First-principles data

formula; symmetry; theory; result
Cr3Mn5; Cmmm; DFT (r2SCAN); "average partial charge on chromium by Bader partitioning 0.13 e; average partial charge on manganese by Bader partitioning -0.08 e"
Sc3VC3; Cmcm; DFT (r2SCAN); "average partial charge on scandium by Bader partitioning 1.71 e; average partial charge on vanadium by Bader partitioning 0.89 e; average partial charge on carbon by Bader partitioning -2.00 e"
Sr2Zn15Al2; R-3m; DFT (r2SCAN); "average partial charge on strontium by Bader partitioning 1.29 e; average partial charge on zinc by Bader partitioning -0.22 e; average partial charge on aluminum by Bader partitioning 0.35 e"
Ag2BiZnF8; P2/m; DFT (r2SCAN); "average partial charge on silver by Bader partitioning 1.07 e; average partial charge on bismuth by Bader partitioning 2.25 e; average partial charge on zinc by Bader partitioning 1.53 e; average partial charge on fluorine by Bader partitioning -0.74 e"
InNbS2; P6_3/mmc; DFT (r2SCAN); "average partial charge on indium by Bader partitioning 0.51 e; average partial charge on niobium by Bader partitioning 1.58 e; average partial charge on sulfur by Bader partitioning -1.04 e"
CsNiThSe3; P-1; r²SCAN+rVV10; "average partial charge on cesium by Bader partitioning 0.80 e; average partial charge on nickel by Bader partitioning 0.32 e; average partial charge on thorium by Bader partitioning 2.19 e; average partial charge on selenium by Bader partitioning -1.10 e"
CaTaGe3; P6_3/mmc; DFT (r2SCAN); "average partial charge on calcium by Bader partitioning 1.42 e; average partial charge on tantalum by Bader partitioning 0.93 e; average partial charge on germanium by Bader partitioning -0.78 e"
Y2Pd5Pt5; Pmmm; DFT (r2SCAN); "average partial charge on yttrium by Bader partitioning 1.95 e; average partial charge on palladium by Bader partitioning -0.29 e; average partial charge on platinum by Bader partitioning -0.49 e"
KCuRe2O8; P-3; DFT (r2SCAN); "average partial charge on potassium by Bader partitioning 0.90 e; average partial charge on copper by Bader partitioning 1.08 e; average partial charge on rhenium by Bader partitioning 2.86 e; average partial charge on oxygen by Bader partitioning -0.96 e"
Ba2Fe2OSe2F2; I4/mmm; DFT (r2SCAN); "average partial charge on barium by Bader partitioning 1.59 e; average partial charge on iron by Bader partitioning 1.15 e; average partial charge on oxygen by Bader partitioning -1.35 e; average partial charge on selenium by Bader partitioning -1.21 e; average partial charge on fluorine by Bader partitioning -0.85 e"
Nb5Ge; Cmmm; DFT (r2SCAN); "average partial charge on niobium by Bader partitioning 0.23 e; average partial charge on germanium by Bader partitioning -1.14 e"
Mg6ZnSn; P4/mmm; DFT (r2SCAN); "average partial charge on magnesium by Bader partitioning 1.06 e; average partial charge on zinc by Bader partitioning -3.02 e; average partial charge on tin by Bader partitioning -3.33 e"